Calculated properties

amorphous InGaZnO4 quenched at 270 K/ps, Zn atom (bonded to 4 O and 1 H; to 4 O without the defect; 1.79 Å from the defect) at interstitial H (charge -1; as H on metal; nearest metals Zn at 1.6 Å, Zn at 1.8 Å, In at 2.7 Å, Zn at 3.2 Å and Zn at 3.6 Å) | LAK on r²SCAN geometries (remark: such values missed their lab check; a learned potential made the glass; the structure isn't a minimum in HSE06; usually not the lowest form at this charge) | C_Q(⁶⁷Zn): 17.8 MHz